We ran r2SCAN molecular dynamics on one impact of a neutral 50 eV Ar atom on Si(100)-(2×1), with one H on each dimer atom (incident at 55° from the normal, on a line that passes 1.74 Å from H 1.4 Å above the top and 0.54 Å from H 1.4 Å above the top, slab at 0 K, depths below the host's highest atom, negative above it) (remark: one trajectory, not a mean) and found that its slab kinetic energy at 0.8 fs is 0.00 eV, its slab kinetic energy at 5 fs is 0.00 eV, its slab kinetic energy at 9.2 fs is 0.01 eV, its slab kinetic energy at 13.4 fs is 0.07 eV, its slab kinetic energy at 17.6 fs is 0.25 eV and its slab kinetic energy at 21.9 fs is 0.34 eV.